At the revTPSS level, Ti3N2 (#167) (lattice fixed to that of Zr3N2) shows a calculated energy gap of 0.00 eV.